LuCuSn in P63mc by DFT (PBEsol) => formation energy -0.62 eV per atom
ordered In0.25Ga0.75Sb in P3m1 by DFT (PBEsol) => formation energy -0.08 eV per atom